DFT results

1. amorphous InGaZnO₄ with 6.9 OH groups/nm², O atom (bonded to H and C, and to Ga of the surface; donating an H bond to O) of intact adsorbed MeOH, at a coverage of 0.86/nm²: HSE06 ΔSCF on r2SCAN+rVV10 geometries (remark: its lab check passed, but had no case like this; one small patch, and a learned potential made the glass; the surface is metastable, as it has a lower form; at best metastable, as a reacted form is lower) O 1s binding energy (referenced to the vacuum level of the adsorbate-free surface, calibrated to one measured line) 538.26 eV, O 1s core-level shift with respect to the substrate line 3.73 eV
2. hydroxyl-covered monoclinic HfO₂(-111) with OH densities of 2.3 nm⁻² (terminal) and 2.3 nm⁻² (bridging), surface O atom (bonded to 3 Hf, and to Ru of the adsorbate; 1.3 Å below the adsorbate-free surface's top heavy atom) beside intact adsorbed RuO4, at a coverage of 0.76/nm²: HSE06 ΔSCF on r2SCAN+rVV10 geometries (remark: its lab check passed, but had no case like this) O 1s binding energy (referenced to the vacuum level of the adsorbate-free surface, calibrated to one measured line) 535.18 eV, O 1s core-level shift with respect to the substrate line -0.01 eV
3. amorphous Al₂O₃ with 7.2 OH groups/nm², surface O atom (bonded to H and 2 Al; donating an H bond to O; 2.5 Å below the adsorbate-free surface's top heavy atom) beside intact adsorbed SiH2, at a coverage of 0.90/nm²: PBEsol ΔSCF on r2SCAN+rVV10 geometries (remark: its lab check passed, but had no case like this; one small patch, and a learned potential made the glass; the surface is metastable, as it has a lower form; at best metastable, as a reacted form is lower; a bond of the surface opens) O 1s binding energy (referenced to the vacuum level of the adsorbate-free surface, calibrated to one measured line) 538.03 eV, O 1s core-level shift with respect to the substrate line 1.99 eV
4. dried non-crystalline SiO₂ with strained, surface-exposed Si and free OH at an areal density of 1.4 nm⁻², surface O atom (bonded to H and Si; 0.8 Å below the adsorbate-free surface's top heavy atom) beside reacted acetylacetone (enol) (split into C5H7O2 (on Si) and H (on O)), at a coverage of 0.69/nm²: r2SCAN ΔSCF on r2SCAN+rVV10 geometries (remark: its lab check passed, but had no case like this; one small patch, and a learned potential made the glass; the surface is metastable, as it has a lower form; other products may be lower) O 1s binding energy (referenced to the vacuum level of the adsorbate-free surface, calibrated to one measured line) 538.37 eV, O 1s core-level shift with respect to the substrate line 0.20 eV, O 1s initial-state shift vs. the substrate line -0.26 eV, final-state component of the O 1s CLS (referenced to the substrate line) 0.46 eV